r²SCAN+rVV10 run on H-covered 4H-SiC(0001) with bilayer steps, apart from the reacting sites, reaction SiH2(g) → SiH2* (addition to dangling bonds; the Si atom bridges the two sites) at two neighbouring atoms of a step's edge (bare C and bare C), 2.62 nm² supercell finished: newly formed Si-C bond length in the product (shorter of two) = 1.98 angstrom, product Si–C distance for the longer of the two bonds formed in the reaction = 1.98 angstrom